Computed values

Formula	Space group	Case	Method	Mean atomic volume [Å^3/atom]
Au3Ni12Co	#123	-	EAM (force field)	12.0
AuPtCu7	#44	biaxial ε_∥ = +2.4%, (100) plane	PET-MAD-S 1.6 (machine-learned potential)	13.1
WBaPO6	#149	-	N12	13.5
Pd6In2B	#225	-	PET-MAD-S 1.6 (machine-learned potential)	15.1
AuPd5Sb3	#193	P = 2.5 GPa	PET-OMat-S (machine-learned potential)	17.9
Ge8SiC7	#156	P = 2 GPa	r2SCAN+rVV10	13.2
Pd3Ti3GeSi2	#44	-	DFT-r2SCAN	16.9
AlGa2P3	#8	Cm ordered phase, 39% dissimilar pairs	PBEsol+D3(BJ)	20.1
Mn3Cr5Fe3Si5	R3m	+1.5% biaxial strain in the (0001) plane	PET-OMat-S (machine-learned potential)	11.7
NbMnPd6	P4/mmm	at 10 GPa	DFT-PBEsol	14.0
SnSi7C2	#8	biaxial ε_∥ = -0.8%, (001) plane	DFT-r2SCAN	16.8
Co2MoW2Si4	#156	-	DFT-PBEsol	14.6
Ni3PdTi2ZrP4	#6	-	DFT-PBEsol	13.9
Zn6BeSe7	#160	-	DFT-HSE06	22.3
Al5Cu4Ni	#156	-	PET-OMat-S (machine-learned potential)	13.5
C4N5O3	#2	P = 4.5 GPa	r2SCAN+D4	9.9